First-principles data

Compound & Theory & Remark & Result & measured \\
\hline
1L-WSSe (Se side down) contacted by TiN(100) & r²SCAN+rVV10 with HSE06 band edges & this method failed a lab check: a barrier's change between two contacts, against spectra & Schottky barrier height for electrons 0.278 eV; Schottky barrier height for holes 1.65 eV & - \\
Gd3Si5/CdSe(0001) interface & r²SCAN with HSE06 band edges & this method failed a lab check: a barrier's change between two contacts on one III–V crystal; this method failed a lab check: a barrier's change between two nitrides or other such compounds on Si or Ge; 4f levels left out & Schottky barrier height for electrons 0.641 eV; Schottky barrier height for holes 0.774 eV & - \\
BeS(110) (F-43m) contacted by CrB(010) (Cmcm) & r²SCAN+rVV10 with HSE06 band edges & this method failed a lab check: a barrier's change between two metals on one substrate & Schottky barrier height for electrons 1.61 eV; Schottky barrier height for holes 2.46 eV & - \\
CaZn2P2(0001) (P-3m1) contacted by Mo3Si(111) (Pm-3n) & r²SCAN+rVV10 with HSE06 band edges & this method failed a lab check: a barrier's change between two metals on one substrate & Schottky barrier height for electrons 0.818 eV; Schottky barrier height for holes 0.678 eV & - \\
ZnO(11−20) (wurtzite type)/Sn(100) interface & r²SCAN+rVV10 with HSE06 band edges & - & Schottky barrier height for electrons -0.0530 eV & - \\
La2Zr2O7(110) (Fd-3m) contacted by W(110) (Im-3m) & r²SCAN+rVV10 with HSE06 band edges & this method failed a lab check: a barrier's change between two metals on one substrate & Schottky barrier height for electrons 1.92 eV; Schottky barrier height for holes 3.63 eV & - \\
AlN(11-20) (P63mc) contacted by Mo(110) (Im-3m) & r²SCAN+rVV10 with HSE06 band edges & this method failed a lab check: a barrier's change between two metals on one substrate & Schottky barrier height for electrons 2.53 eV; Schottky barrier height for holes 3.11 eV & - \\
SnO2(100) (P42/mnm) contacted by HfTe3(001) (P21/m) & r²SCAN+rVV10 with HSE06 band edges & this method failed a lab check: a barrier's change between two metals on one substrate & Schottky barrier height for electrons -0.222 eV; Schottky barrier height for holes 3.07 eV & - \\
SrSnO3(010) (Pnma) contacted by RuAl(100) (Pm-3m) & r²SCAN+rVV10 with HSE06 band edges & this method failed a lab check: a barrier's change between two metals on one substrate & Schottky barrier height for electrons 0.897 eV; Schottky barrier height for holes 2.68 eV & - \\
monolayer WS2 on Mg(0001) & r²SCAN+rVV10 with HSE06 band edges & this method failed a lab check: a barrier's change between two contacts, against spectra & Schottky barrier height for electrons 0.468 eV; Schottky barrier height for holes 1.60 eV & - \\
GaN(11-20) (P63mc) contacted by LuMg(110) (Pm-3m) & r²SCAN+rVV10 with HSE06 band edges & this method failed a lab check: a barrier's change between two metals on one substrate & Schottky barrier height for electrons 0.993 eV; Schottky barrier height for holes 2.21 eV & - \\
NaF(100) (Fm-3m) contacted by SrTl(100) (Pm-3m) & r²SCAN+rVV10 with HSE06 band edges & this method failed a lab check: a barrier's change between two metals on one substrate & Schottky barrier height for electrons 3.85 eV; Schottky barrier height for holes 4.99 eV & - \\
Ru(0001) on ZnF2(100) (rutile structure) & r²SCAN+rVV10 with HSE06 band edges & - & Schottky barrier height for electrons 2.17 eV & - \\
monolayer SnSe on Al(110) & r²SCAN+rVV10 with HSE06 band edges & the sheet didn't stay whole; this method failed a lab check: a barrier's change between two contacts, against spectra & Schottky barrier height for electrons 0.572 eV; Schottky barrier height for holes 0.973 eV & - \\
SrO(100) (Fm-3m) contacted by RuAl(100) (Pm-3m) & r²SCAN+rVV10 with HSE06 band edges & this method failed a lab check: a barrier's change between two metals on one substrate & Schottky barrier height for electrons 1.67 eV; Schottky barrier height for holes 3.11 eV & - \\
Fm-3m Au(100) on P42/mnm SnO2(110) & r²SCAN+rVV10 with HSE06 band edges & this method failed a lab check: a barrier's change between two metals on one substrate & Schottky barrier height for electrons -0.0490 eV; Schottky barrier height for holes 2.90 eV & Au on SnO2: Schottky barrier for electrons = 0.98 eV (298 K, photoresponse) \\